wurtzite Al0.67Sc0.33N alloyed with B at 8.33% of the cation sites, (0001) film, equibiaxial strain +3%, one SQS realization (Al28Sc16B4N48), single polarization domain by DFT-PBEsol (remark: not checked against measurements) -> piezoelectric stress coefficient e31 -0.77 C m⁻², piezoelectric stress coefficient e15 -0.09 C m⁻², e31,eff of a substrate-clamped thin film -5.07 C m⁻²
polar orthorhombic ZrO2 (space group 29) with cation-site Al at 6.25% and compensating O vacancies on 1.56% of the O sublattice, single-domain (111) epitaxial film at +2% in-plane biaxial strain, single Zr30Al2O63 SQS, 1 ∥ long axis, 3 ∥ polarization defined relative to the fluorite phase by r2SCAN+rVV10 (remark: not checked against measurements; the polar phase is strongly distorted) -> piezoelectric stress coefficient e31 -2.24 C m⁻², piezoelectric stress coefficient e32 -2.24 C m⁻², piezoelectric stress coefficient e15 -0.38 C m⁻², piezoelectric stress coefficient e24 0.99 C m⁻²
wurtzite AlN alloyed with Sc at 45.8% of the cation sites, zero external stress, random alloy modelled by one Al26Sc22N48 SQS, no domain walls by DFT-PBEsol -> piezoelectric stress coefficient e31 -0.95 C m⁻², piezoelectric stress coefficient e15 -0.15 C m⁻², e31,eff of a substrate-clamped thin film -6.18 C m⁻²
ZrO2 in the polar orthorhombic Pca2_1 structure with Y replacing 6.25% and Si replacing 3.12% of the cations, charge-balanced by vacancies on 1.56% of the O sites, zero stress, single Zr29Y2SiO63 SQS, single domain, axis 1 ∥ long axis, axis 3 ∥ P (fluorite reference) by DFT (LDA) (remark: not checked against measurements) -> piezoelectric stress coefficient e31 -0.09 C m⁻², piezoelectric stress coefficient e32 -1.19 C m⁻², piezoelectric stress coefficient e15 0.17 C m⁻², piezoelectric stress coefficient e24 0.89 C m⁻²
polar o-HfO2 with 12.5% of the cations replaced by Te, zero stress, single Hf28Te4O64 SQS, single domain, axis 1 ∥ long axis, axis 3 ∥ P (fluorite reference) by DFT (LDA) (remark: not checked against measurements) -> piezoelectric stress coefficient e31 -1.40 C m⁻², piezoelectric stress coefficient e32 -1.17 C m⁻², piezoelectric stress coefficient e15 -0.31 C m⁻², piezoelectric stress coefficient e24 0.57 C m⁻²
polar o-Hf0.5Zr0.5O2 with 12.5% of the cations replaced by C, zero stress, single Hf14Zr14C4O64 SQS, single domain, axis 1 ∥ long axis, axis 3 ∥ P (fluorite reference) by DFT-r2SCAN (remark: not checked against measurements) -> piezoelectric stress coefficient e31 -0.57 C m⁻², piezoelectric stress coefficient e32 -1.19 C m⁻², piezoelectric stress coefficient e15 -0.17 C m⁻², piezoelectric stress coefficient e24 0.42 C m⁻²
polar orthorhombic ZrO2 (space group 29) with cation-site Tm at 18.8% and compensating O vacancies on 4.69% of the O sublattice, zero stress, single Zr26Tm6O61 SQS, single domain, axis 1 ∥ long axis, axis 3 ∥ P (fluorite reference) by DFT-r2SCAN (remark: not checked against measurements; the polar phase is strongly distorted) -> piezoelectric stress coefficient e31 0.35 C m⁻², piezoelectric stress coefficient e32 -0.74 C m⁻², piezoelectric stress coefficient e15 0.17 C m⁻², piezoelectric stress coefficient e24 0.54 C m⁻²